Computed values

| Compound | Space group | System | experiment | Theory | Remark | Calculated smallest direct gap [eV] |
|---|---|---|---|---|---|---|
| wurtzite gallium(III) nitride | - | uniaxially strained by -2.4% along [1-100] | unstrained GaN (2H, P63mc): band gap 3.4 eV | DFT (PBEsol) | - | 1.845 |
| hexagonal barium sulphide (BaS) | P63/mmc, no. 194 | - | BaS (phase not stated): smallest direct gap 3.94 eV (2 K, at X) | DD-r²SCANH | - | 3.756 |
| NaO | P63/mmc | at 3 GPa | - | HSE06 hybrid DFT | - | 4.096 |
| chalcopyrite copper gallium telluride | I-42d, no. 122 | [110] axis strained by +3%, remaining dimensions unchanged | unstrained CuGaTe2 (chalcopyrite, I-42d): band gap 1.23 eV | MGGAC | - | 1.302 |
| Ge3Si2 | R-3m | +4.5% biaxial strain in the (0001) plane, other dimensions held | - | SCAN | doubtful: the gap is so narrow that the bands may be crossed or inverted | 0.187 |
| orthorhombic In3GaP2As2 | Amm2, no. 38 | shear strain of +1.12% between the [100] and [010] directions | - | RS-DDH | - | 0.601 |
| tetragonal RbNaMg2P2 (rubidium sodium magnesium phosphide) | P4mm, no. 99 | - | - | DD-RSH-CAM | - | 2.258 |
| monoclinic Sr2As2O2S3 | C2/m, no. 12 | - | - | TASK | - | 1.930 |